We ran r2SCAN+rVV10 on TiMoReS6 in P3m1 (at 1 GPa) and found that its total magnetic moment per atom is 0.08 Bohr magnetons per atom.
When Pt₅NiAu₄ in P4/mmm is calculated with PBEsol, the total magnetic moment per atom is 0.15 Bohr magnetons per atom.
When MnRh5Cu2 in I4/mmm is calculated with HSEsol, the total magnetic moment per atom is 0.41 Bohr magnetons per atom.
When Fe₄Co₃PdB₄ in Amm2 ([100]–[010] shear strain: +1.8%) is calculated with r2SCAN, the total magnetic moment per atom is 1.11 Bohr magnetons per atom.
We ran PBEsol on PrSCl in P4/nmm ([110]–[001] shear strain: +1.2%) and found that its total magnetic moment per atom is 0.67 Bohr magnetons per atom.
We ran r2SCAN on HoInSe₂ in R3̄m and found that its total magnetic moment per atom is 0.99 Bohr magnetons per atom.
We ran rVV10+SOC on TiVS2Se2 in P-3m1 (on the lattice of HfVS2Se2) and found that its total magnetic moment per atom is 0.17 Bohr magnetons per atom.
When Co3NiAl2 in Cm (+1.6% biaxial strain in the (100) plane) is calculated with HSEsol, the total magnetic moment per atom is 0.96 Bohr magnetons per atom.
When Cu₂CoI₄ in Fmm2 (+1.5% (001) biaxial strain) is calculated with r2SCAN, the total magnetic moment per atom is 0.00 Bohr magnetons per atom.
When VNbO₄ in P4̄m2 is calculated with r2SCAN, the total magnetic moment per atom is 0.33 Bohr magnetons per atom.
When Fe5Pb in P4/mmm is calculated with LDA, the total magnetic moment per atom is 2.15 Bohr magnetons per atom.
We ran PBEsol on HfMn₂Ga₅ in I4/mmm (FM ordering) and found that its total magnetic moment per atom is 0.56 Bohr magnetons per atom.
When U₂N₃ (diuranium trinitride) in P3̄m1 is calculated with r2SCAN+SOC, the total magnetic moment per atom is 0.55 Bohr magnetons per atom.
When Mn3Pt in P-4m2 (+1.5% biaxial strain in the (100) plane) is calculated with PBEsol+SOC, the total magnetic moment per atom is 0.00 Bohr magnetons per atom.
We ran PBEsol on Fe3Si2 in R-3m and found that its total magnetic moment per atom is 0.92 Bohr magnetons per atom.
We ran OFR2 on CoPt₂Pd in P4/mmm and found that its total magnetic moment per atom is 0.73 Bohr magnetons per atom.
When HfZrVTe₆ in Cm (magnetic moments reversed on every other (001) plane) is calculated with r2SCAN+D3(BJ), the total magnetic moment per atom is 0.00 Bohr magnetons per atom.
When OsPt₆Ni in P4/mmm is calculated with HSE06, the total magnetic moment per atom is 0.41 Bohr magnetons per atom.
When Pu₃Al in P4mm is calculated with GAM, the total magnetic moment per atom is 0.00 Bohr magnetons per atom.
We ran TM on Fe₂Pt₂CuNi₂ in C2/m and found that its total magnetic moment per atom is 1.08 Bohr magnetons per atom.
We ran r2SCAN on CaRuNi₃O₈ in R3̄m (fixed BaRuNi₃O₈ cell) and found that its total magnetic moment per atom is 0.45 Bohr magnetons per atom.
When TlCoCl₃ (thallium cobalt trichloride) in P6₃/mmc (up-down-up-down spin configuration) is calculated with WC, the total magnetic moment per atom is 0.00 Bohr magnetons per atom.
When FePtNiCu in I-4m2 (on the lattice of FePtPdCu) is calculated with PBEsol, the total magnetic moment per atom is 1.00 Bohr magnetons per atom.
When BaCu₃O₄ in Cmmm is calculated with PBEsol (remark: doubtful), the total magnetic moment per atom is 0.03 Bohr magnetons per atom.